At the r2SCANh level, BiAc₄O₄Br (#12) shows a calculated electronic band gap of 0.82 eV.
At the r2SCAN+U level, Rb2Co2O5 (Cmce) shows a heat of formation of -1.19 eV atom⁻¹.
According to r2SCAN meta-GGA, Cs2TlCuF6 (Fm-3m) has a theoretical density of 5.86 g cm⁻³, an energy above the convex hull of competing phases of 26 meV/atom and a cohesive energy (E_coh) of 3.64 eV atom⁻¹.
According to DFT (PBE), Sn₃FeMn₂ (#65) has a volume of 18.4 Å³ per atom.